{"formula": "InGaZnO4 (amorphous, quench rate = 3 K/ps)", "case": "O atom (neighbours Zn at 1.90 Å (which has 4 O), Zn at 1.91 Å (4 O), In at 2.09 Å (4 O); 2.4 Å from the defect) at an O vacancy with one H 4.1 Å away (charge 0; as H on metal; the missing O was bonded to 1 In, 1 Ga and 1 Zn; the metals nearest to the vacant site are In at 2.2 Å, Zn at 2.3 Å, In at 2.5 Å, Zn at 2.5 Å and Zn at 3.2 Å)", "xc": "HSE06 on r²SCAN geometries", "remark": "a learned potential made the glass; the structure isn't a minimum in HSE06; it may ionize in a larger cell; this form is never the stable one in HSE06", "l = 0 component of the spin population in the atom's PAW augmentation sphere [electrons]": 0.006, "np↑ − np↓ within the atomic PAW sphere [electrons]": 0.034}
{"formula": "amorphous indium gallium oxide with an atomic In:Ga ratio of 1:1", "case": "O atom (neighbours Ga at 2.07 Å (which has 5 O), In at 2.17 Å (6 O), In at 2.20 Å (6 O), In at 2.34 Å (4 O); 4.18 Å from the defect) at an O vacancy holding one H (charge 0; as H on metal; the missing O was bonded to 1 In and 2 Ga; nearest metals In at 2.1 Å, Ga at 2.1 Å, Ga at 2.2 Å, Ga at 3.1 Å and In at 3.4 Å)", "xc": "r²SCAN", "remark": "a learned potential made the glass; this form is never the stable one in HSE06", "l = 0 component of the spin population in the atom's PAW augmentation sphere [electrons]": 0.009, "np↑ − np↓ within the atomic PAW sphere [electrons]": 0.056}
{"formula": "amorphous In-Ga-Zn oxide (In:Ga:Zn = 1:3:6)", "case": "O atom (neighbours Ga at 1.88 Å (which has 4 O), Ga at 1.90 Å (3 O), Ga at 1.94 Å (4 O); 3.78 Å from the defect) at an O vacancy holding one H (charge 0; as H on metal; the missing O was bonded to 1 Ga and 3 Zn; nearest metals Zn at 1.8 Å, Zn at 2.0 Å, Ga at 2.2 Å, Zn at 2.5 Å and Zn at 3.2 Å)", "xc": "HSE06 on r²SCAN geometries", "remark": "a learned potential made the glass; this form is never the stable one in HSE06", "l = 0 component of the spin population in the atom's PAW augmentation sphere [electrons]": 0.017, "np↑ − np↓ within the atomic PAW sphere [electrons]": 0.072}
{"formula": "amorphous indium gallium oxide with an atomic In:Ga ratio of 1:2", "case": "O atom (neighbours Ga at 1.86 Å (which has 4 O), Ga at 1.97 Å (4 O), Ga at 2.07 Å (5 O); 1.7 Å from the defect) at an O vacancy holding one H (charge 0; as H on metal; the missing O was bonded to 4 Ga; nearest metals Ga at 1.7 Å, Ga at 2.0 Å, Ga at 2.1 Å, Ga at 2.1 Å and Ga at 3.3 Å)", "xc": "HSE06 on r²SCAN geometries", "remark": "a learned potential made the glass; this form is never the stable one in HSE06", "l = 0 component of the spin population in the atom's PAW augmentation sphere [electrons]": 0.009, "np↑ − np↓ within the atomic PAW sphere [electrons]": 0.081}
{"formula": "a-InGaZnO (In:Ga:Zn = 1:1:2)", "case": "Ga atom (neighbours O at 1.81, 1.82 and 1.86 Å; nearest metal Ga at 2.85 Å; 1.35 Å from the defect) at an O vacancy with one H 3.4 Å away (charge 0; as H on metal; the missing O was bonded to 2 Ga and 1 Zn; the metals nearest to the vacant site are Ga at 1.3 Å, Ga at 2.0 Å, Zn at 2.6 Å, Zn at 3.1 Å and Zn at 3.4 Å)", "xc": "HSE06 on r²SCAN geometries", "remark": "a learned potential made the glass; this form is never the stable one in HSE06", "l = 0 component of the spin population in the atom's PAW augmentation sphere [electrons]": 0.022, "np↑ − np↓ within the atomic PAW sphere [electrons]": 0.059, "d contribution to the atomic spin moment inside the PAW sphere [electrons]": 0.018}
{"formula": "amorphous gallium zinc oxide with an atomic Ga:Zn ratio of 2:1", "case": "Ga atom (neighbours O at 1.80, 1.82, 1.86 and 1.88 Å; nearest metal Zn at 2.72 Å; 4.77 Å from the defect) at an O vacancy holding one H (charge 0; as H on metal; the missing O was bonded to 2 Ga and 2 Zn; nearest metals Ga at 1.8 Å, Ga at 2.0 Å, Zn at 2.1 Å, Zn at 2.7 Å and Zn at 2.8 Å)", "xc": "LAK on r²SCAN geometries", "remark": "a learned potential made the glass; this form is never the stable one in HSE06", "l = 0 component of the spin population in the atom's PAW augmentation sphere [electrons]": 0.003, "np↑ − np↓ within the atomic PAW sphere [electrons]": 0.002, "d contribution to the atomic spin moment inside the PAW sphere [electrons]": 0.001}
{"formula": "a-InGaZnO (In:Ga:Zn = 2:1:1)", "case": "Ga atom (neighbours O at 1.80, 1.90 and 1.98 Å; nearest metal In at 2.99 Å; 1.69 Å from the defect) with the most spin in its sphere at an O vacancy with one H 3.4 Å away (charge 0; as H on metal; the missing O was bonded to 3 In and 1 Zn; the metals nearest to the vacant site are Ga at 1.7 Å, In at 1.8 Å, In at 2.3 Å, Zn at 2.9 Å and In at 3.6 Å)", "xc": "LAK on r²SCAN geometries", "remark": "a learned potential made the glass; this form is never the stable one in HSE06", "l = 0 component of the spin population in the atom's PAW augmentation sphere [electrons]": 0.126, "np↑ − np↓ within the atomic PAW sphere [electrons]": 0.108, "d contribution to the atomic spin moment inside the PAW sphere [electrons]": 0.001}
{"formula": "amorphous Ga-Zn oxide (Ga:Zn = 1:1)", "case": "Ga atom (neighbours O at 1.85, 1.87 and 1.90 Å; H at 1.63 Å; nearest metal Zn at 2.95 Å; 1.63 Å from the defect) at an O vacancy holding one H (charge 0; as H on metal; the missing O was bonded to 3 Ga; nearest metals Ga at 1.9 Å, Ga at 2.0 Å, Ga at 2.4 Å, Zn at 2.9 Å and Zn at 3.4 Å)", "xc": "r²SCAN", "remark": "a learned potential made the glass; it may ionize in a larger cell; this form is never the stable one in HSE06", "l = 0 component of the spin population in the atom's PAW augmentation sphere [electrons]": 0.066, "np↑ − np↓ within the atomic PAW sphere [electrons]": 0.047, "d contribution to the atomic spin moment inside the PAW sphere [electrons]": 0.001}
{"formula": "a-InGaZnO (In:Ga:Zn = 1:2:1)", "case": "In atom (neighbours O at 2.04, 2.05, 2.24, 2.28 and 2.56 Å; H at 1.97 Å; nearest metal Zn at 3.03 Å; 1.97 Å from the defect) at an O vacancy holding one H (charge 0; as H on metal; the missing O was bonded to 1 In, 2 Ga and 1 Zn; nearest metals Ga at 1.8 Å, In at 1.9 Å, Zn at 2.6 Å, Ga at 2.6 Å and In at 3.6 Å)", "xc": "HSE06 on r²SCAN geometries", "remark": "a learned potential made the glass; this form is never the stable one in HSE06", "l = 0 component of the spin population in the atom's PAW augmentation sphere [electrons]": 0.003, "np↑ − np↓ within the atomic PAW sphere [electrons]": 0.008, "d contribution to the atomic spin moment inside the PAW sphere [electrons]": 0.004}
{"formula": "amorphous gallium zinc oxide with an atomic Ga:Zn ratio of 5:1", "case": "Ga atom (neighbours O at 1.78, 1.86, 1.89 and 1.95 Å; nearest metal Zn at 3.11 Å; 4.55 Å from the defect) at an O vacancy (charge +1; the missing O was bonded to 3 Ga; nearest metals Ga at 1.5 Å, Ga at 1.7 Å, Ga at 3.0 Å, Ga at 3.2 Å and Ga at 3.6 Å)", "xc": "r²SCAN", "remark": "a learned potential made the glass; this form is never the stable one in HSE06", "l = 0 component of the spin population in the atom's PAW augmentation sphere [electrons]": 0.001, "np↑ − np↓ within the atomic PAW sphere [electrons]": 0.002, "d contribution to the atomic spin moment inside the PAW sphere [electrons]": 0.001}
{"formula": "amorphous In-Ga-Zn oxide (In:Ga:Zn = 10:1:1)", "case": "O atom (neighbours In at 2.16 Å (which has 4 O), In at 2.31 Å (6 O), In at 2.33 Å (5 O), In at 2.59 Å (5 O), In at 2.62 Å (5 O); 2.99 Å from the defect) at an O vacancy (charge +1; the missing O was bonded to 3 In; nearest metals In at 2.2 Å, In at 2.3 Å, In at 2.8 Å, Zn at 3.6 Å and In at 3.7 Å)", "xc": "HSE06 on r²SCAN geometries", "remark": "a learned potential made the glass; it may ionize in a larger cell; this form is never the stable one in HSE06", "l = 0 component of the spin population in the atom's PAW augmentation sphere [electrons]": 0.010, "np↑ − np↓ within the atomic PAW sphere [electrons]": 0.081}
{"formula": "a-InGaZnO (In:Ga:Zn = 5:1:3)", "case": "H atom (neighbours In at 1.85 Å (which has 4 O); nearest O at 2.59 and 2.70 Å) at an O vacancy with one H 2.3 Å away (charge 0; as H on metal; the missing O was bonded to 3 In and 1 Zn; the metals nearest to the vacant site are In at 1.9 Å, In at 2.0 Å, In at 2.7 Å, Zn at 2.7 Å and In at 3.4 Å)", "xc": "r²SCAN", "remark": "a learned potential made the glass; the structure isn't a minimum in HSE06; this form is never the stable one in HSE06", "l = 0 component of the spin population in the atom's PAW augmentation sphere [electrons]": 0.025}
{"formula": "a-InGaZnO (In:Ga:Zn = 4:2:3)", "case": "Zn atom (neighbours O at 1.88, 1.93 and 2.01 Å; nearest metal In at 2.66 Å; 1.86 Å from the defect) at an O vacancy holding one H (charge 0; as H on metal; the missing O was bonded to 2 In and 1 Zn; nearest metals Zn at 1.9 Å, In at 1.9 Å, In at 2.9 Å, In at 2.9 Å and Ga at 3.2 Å)", "xc": "LAK on r²SCAN geometries", "remark": "a learned potential made the glass; this form is never the stable one in HSE06", "l = 0 component of the spin population in the atom's PAW augmentation sphere [electrons]": 0.043, "np↑ − np↓ within the atomic PAW sphere [electrons]": 0.065, "d contribution to the atomic spin moment inside the PAW sphere [electrons]": 0.014}
{"formula": "a-InGaZnO (In:Ga:Zn = 3:1:1)", "case": "O atom (neighbours Zn at 1.94 Å (which has 4 O), In at 2.13 Å (4 O), In at 2.13 Å (5 O); 3.48 Å from the defect) at an O vacancy holding one H (charge 0; as H on metal; the missing O was bonded to 2 In and 1 Zn; nearest metals In at 1.9 Å, Zn at 2.0 Å, In at 2.5 Å, Ga at 3.3 Å and In at 3.5 Å)", "xc": "LAK on r²SCAN geometries", "remark": "a learned potential made the glass; it may ionize in a larger cell; this form is never the stable one in HSE06", "l = 0 component of the spin population in the atom's PAW augmentation sphere [electrons]": 0.003, "np↑ − np↓ within the atomic PAW sphere [electrons]": 0.036}
{"formula": "amorphous indium zinc oxide with an atomic In:Zn ratio of 1:1", "case": "O atom (neighbours Zn at 1.95 Å (which has 2 O), Zn at 1.98 Å (4 O), In at 2.10 Å (4 O), In at 2.39 Å (6 O); 3.16 Å from the defect) at an O vacancy holding one H (charge 0; as H on metal; the missing O was bonded to 1 In and 2 Zn; nearest metals Zn at 1.8 Å, Zn at 1.9 Å, In at 2.7 Å, Zn at 3.2 Å and Zn at 3.7 Å)", "xc": "HSE06 on r²SCAN geometries", "remark": "a learned potential made the glass; this form is never the stable one in HSE06", "l = 0 component of the spin population in the atom's PAW augmentation sphere [electrons]": 0.005, "np↑ − np↓ within the atomic PAW sphere [electrons]": 0.046}
{"formula": "amorphous In-Ga oxide (In:Ga = 1:5)", "case": "Ga atom (neighbours O at 1.84, 1.88, 1.94, 1.95 and 2.30 Å; nearest metal Ga at 2.81 Å; 4.32 Å from the defect) at an O vacancy with one H 3.0 Å away (charge 0; as H on metal; the missing O was bonded to 3 Ga; the metals nearest to the vacant site are Ga at 1.6 Å, Ga at 1.8 Å, Ga at 2.2 Å, Ga at 3.5 Å and Ga at 3.5 Å)", "xc": "LAK on r²SCAN geometries", "remark": "a learned potential made the glass; this form is never the stable one in HSE06", "l = 0 component of the spin population in the atom's PAW augmentation sphere [electrons]": 0.004, "np↑ − np↓ within the atomic PAW sphere [electrons]": 0.003, "d contribution to the atomic spin moment inside the PAW sphere [electrons]": 0.001}